CrRuO4 (P2/c) by PBE+U -> crystal density 5.80 g cm⁻³
metaboric acid (HBO2) (P21) by r2SCAN+rVV10 -> crystal density 2.90 g cm⁻³, energy above the convex hull of competing phases 132 meV/atom, cohesion energy 5.49 eV atom⁻¹ [experiment: HBO2 (cubic, P-43n): density 2.487 g/cm³ (single crystal)]
LaSbSe (P4/nmm) by PBE -> crystal density 6.63 g cm⁻³, energy above the convex hull of competing phases -99 meV/atom, cohesion energy 4.71 eV atom⁻¹, N(EF) 0.10 per eV per atom
Y2Ru2BeB3 (P21) by r2SCAN -> crystal density 6.78 g cm⁻³, cohesion energy 5.96 eV atom⁻¹, N(EF) 0.65 per eV per atom
ordered Ba0.5Ca0.5Te (I41/amd) by r2SCAN+rVV10 -> crystal density 4.74 g cm⁻³, cohesion energy 4.33 eV atom⁻¹
copper(II) chromate (CuCrO4) (C2/c) by r2SCAN+U -> crystal density 3.43 g cm⁻³, energy above the convex hull of competing phases 39 meV/atom
BeAl2C2 (R-3m) by r2SCAN -> crystal density 2.86 g cm⁻³, energy above the convex hull of competing phases 35 meV/atom, cohesion energy 5.45 eV atom⁻¹
CaNiO3 (R-3), spin polarisation off by r2SCAN -> crystal density 4.37 g cm⁻³, cohesion energy 4.87 eV atom⁻¹
AgGa2Te3I (Cm) by r2SCAN -> crystal density 5.36 g cm⁻³, energy above the convex hull of competing phases 21 meV/atom, cohesion energy 2.77 eV atom⁻¹
Cr5S3Cl4 (P1) by r2SCAN+rVV10 -> crystal density 3.59 g cm⁻³, energy above the convex hull of competing phases 38 meV/atom, cohesion energy 3.91 eV atom⁻¹
triiron silicide (Fe3Si) (P63/mmc) by r2SCAN -> crystal density 7.09 g cm⁻³, cohesion energy 4.82 eV atom⁻¹, N(EF) 0.56 per eV per atom [experiment: Fe3Si (Fm-3m): density 7.191 g/cm³ (single crystal, 293 K)]
molybdenum oxytrichloride (MoOCl3) (P-421m) by r2SCAN+rVV10 -> crystal density 3.34 g cm⁻³, energy above the convex hull of competing phases -14 meV/atom, cohesion energy 3.99 eV atom⁻¹ [experiment: MoOCl3 (monoclinic, P21/c): density 3.151 g/cm³ (single crystal, X-ray density, X-ray diffraction)]
TlCo2F6 (Imma) by r2SCAN+U -> crystal density 5.32 g cm⁻³, energy above the convex hull of competing phases 60 meV/atom
NiPO4 (P3121) by r2SCAN -> crystal density 3.32 g cm⁻³, cohesion energy 4.94 eV atom⁻¹
CePt2B2C (I4/mmm) by r2SCAN -> crystal density 11.81 g cm⁻³, energy above the convex hull of competing phases 7 meV/atom, cohesion energy 6.61 eV atom⁻¹, N(EF) 0.44 per eV per atom
HfPt3 (P63/mmc) by r2SCAN -> crystal density 19.70 g cm⁻³, energy above the convex hull of competing phases 31 meV/atom, cohesion energy 6.97 eV atom⁻¹, N(EF) 0.15 per eV per atom